crystal, space group, system, method, remark, effective mass of electrons [m_0]
RbF5, I4_1/amd, -, DFT (r2SCAN), -, 0.49
CdHfN2, I4_1/amd, in the ZnHfN2 lattice, DFT (r2SCAN), -, 0.51
SrNa2SiTe4, I222, -, WC, -, 0.35
BSe, R-3m, at a pressure of 2 GPa, rev-vdW-DF2, -, 0.31
GaB4As3PSb, P1, at a pressure of 3 GPa, BLYP+D3(BJ), doubtful, 0.32
MgPb3Se2Te2, Cmmm, -, optB88-vdW, doubtful, 0.24
MnGeO4, C2/m, -, MS0, doubtful, 0.99
Ag3VTe4, P-43m, -, r2SCAN+SOC, doubtful, 3.17
4H-GeC, -, -, DFT (LDA), -, 0.36
β-Li3TaO4, C2/c, +1% [001] uniaxial strain, DFT (r2SCAN), doubtful, 1.66
CdCN2, P6_3/mmc, -, TASK, -, 0.54
COTe, R3m, at a pressure of 1 GPa, rVV10, -, 0.84
K2TiBr4I2, C2/m, at a pressure of 1.5 GPa, DFT (r2SCAN), doubtful, 1.67
Li6PO5I, F-43m, -, BEEF-vdW, -, 0.53
KAlO2, Pbca, (001)-plane biaxial strain: -0.8%, DFT (r2SCAN), -, 0.43
LuHI2, P6_3/mmc, -, rev-vdW-DF2+SOC, -, 0.60
Cs4ZnCdSb2H2, Pm, +1% uniaxial strain along [001], DFT (r2SCAN), -, 0.43
CN, Pnnm, at a pressure of 4 GPa, rSCAN, "doubtful: the k-points may have missed a band edge, or a crossing of bands", 0.94
C6H17SbN2O5, P-1, in the C6H17AsN2O5 lattice, HSE06+D3, -, 1.13
Na2SiMoN4, I-4, +4.5% biaxial strain in the (001) plane, DFT (r2SCAN), -, 1.06
BaBiSe2F, P4/nmm, -, AM05, -, 0.15
C10H10Br2N2, P-1, -, HSE06+D3(BJ), -, 1.97
argyrodite Li6PO5Br, -, (001)-plane biaxial strain: +1.5%, DFT (LDA), -, 0.55
MgAl2GeO6, R3, -, DFT (r2SCAN), -, 0.43